Computed values

CuPt-ordered In0.5Ga0.5Sb(11-20) (9.1 Å thick film) was studied in WC, where its ionisation energy equals 4.6 eV.